DFT results

PET-OMat-S (machine-learned potential) gives orthorhombic ordered CuIn0.5Al1.5(110) [Fmm2] (4.3 Å slab) a surface energy σ of 0.85 J/m².